DFT results

- amorphous InGaZnO$_{4}$ generated with a cooling rate of 3 K/ps, Ga atom (bonded to 4 O at 1.82 to 1.88 Å) (the higher in coupling of 2 such), defect-free, quenched sample 8: HSE06 on r2SCAN geometries (remark: such values missed their lab check; a learned potential made the glass) quadrupole coupling C_Q of ⁷¹Ga 17.8 MHz